r2SCANh gives O₆Rh₂W (P4₂/mnm) a calculated band gap of 0.88 eV. r²SCAN predicts that Cu₂MoO₅ (C2/c) has a calculated band gap of 0.87 eV. GGA-PBEsol gives Ba₂CoN (I4/mcm) a calculated band gap of 0.00 eV. r²SCAN predicts that titanite-type CaO₅Si₂ has a calculated band gap of 5.85 eV. r2SCAN+U+rVV10 gives FeSb3O6 (Pc) a calculated band gap of 1.70 eV. r2SCAN+U gives AlFeO₃ (C2/m) a calculated band gap of 3.04 eV. r²SCAN predicts that CoNi6Ga (P4/mmm) has a calculated band gap of 0.00 eV. r²SCAN gives MnNiSc₆ (Imm2) (nonmagnetic calculation) a calculated band gap of 0.00 eV. r2SCAN+rVV10 gives Ga2O(CN2)2 (Cm) a calculated band gap of 2.59 eV. HSE06 predicts that B₆S (Pmna) has a calculated band gap of 3.87 eV. G0W0 with spin-orbit coupling gives Ca3LaAs3 (P213) a calculated band gap of 1.85 eV. HSE06 gives Au₂RaS₄Sn (Pban) a calculated band gap of 2.48 eV.